DFT results

crystal; symmetry; system; theory; remark; result
Ag3AsS4; Pmn21; at 2 GPa; DFT (PBEsol); doubtful; directionally averaged hole effective mass (harmonic mean) 1.127 mₑ
Cl2FLa; R3m; -; rev-vdW-DF2; -; directionally averaged hole effective mass (harmonic mean) 1.116 mₑ
SrPbH2O2ClBr; P3m1; -0.8% uniaxial strain along [11-20]; GLLB-SC; -; directionally averaged hole effective mass (harmonic mean) 2.199 mₑ
K2Ti4O9; C2/m; -; r2SCAN+D3(BJ); doubtful; directionally averaged hole effective mass (harmonic mean) 5.052 mₑ
C3Y4; I-43d; at 3 GPa; DFT (PBEsol); doubtful: the gap is so narrow that the bands may be inverted; directionally averaged hole effective mass (harmonic mean) 0.089 mₑ
B4BiP3; I-42m; -; DFT (PBEsol); -; "directionally averaged hole effective mass (harmonic mean) 0.266 mₑ; Hill shear modulus 128.3 GPa; isotropic Young's modulus in the Voigt–Reuss–Hill (VRH) scheme 296.7 GPa; second-order elastic constant C11 279.9 GPa; second-order elastic constant C12 73.69 GPa"
AgInSe2; P42/m; -; DFT (PBEsol); doubtful: it relaxed to a cell whose proportions differ from the given one's by over 8%; "directionally averaged hole effective mass (harmonic mean) 0.739 mₑ; second-order elastic constant C11 10.25 GPa; second-order elastic constant C12 4.37 GPa; second-order elastic constant C13 2.49 GPa; second-order elastic constant C33 38.80 GPa"
LiCu2TaSeS3; Ima2; -; r2SCAN meta-GGA; doubtful; directionally averaged hole effective mass (harmonic mean) 0.936 mₑ